Simulation summary

Task: estimate the PBEsol result for rock salt strontium sulfide.
Answer: electron band mass 0.40 m_e

Task: estimate the PBE result for Al2HfO6Pb [#44] (-2% biaxial strain in the (010) plane).
Answer: distance from O to its farthest first-shell neighbor 2.136 Å and perpendicular strain ε_⊥ along the (010) normal 2.212 %

Task: estimate the PBE result for Br2Li4S2Sr [#123].
Answer: ε_s 10.1

Task: estimate the r2SCAN+D3(BJ) result for 3R-tantalum disulfide (at 1 GPa).
Answer: computed band gap E_g 0.00 eV